Calculated properties

- tetragonal Na3SnBi2 (P4/mmm, #123): r2SCAN+rVV10 polarised reflectance contrast ΔR at 1064 nm 29 points